First-principles data

Zn6FeMn [P4/mmm, No. 123] | DFT-r2SCAN | mean atoms-in-molecules (AIM) basin volume for Mn 12.6 Å3 | mean atoms-in-molecules (AIM) basin volume for Fe 12.9 Å3 | mean atoms-in-molecules (AIM) basin volume for Zn 13.7 Å3
PuCrO3 [Pnma, No. 62] | DFT-HSE06 | theoretical minimum vertical gap between the valence and conduction bands 2.60 eV